Simulation summary

| crystal | space group | case | theory | valence band maximum below the vacuum level [eV] |
|---|---|---|---|---|
| Hg2Zn3Se4Te | Imm2 | (010) surface, 8.4 Å film | GAM | 4.75 |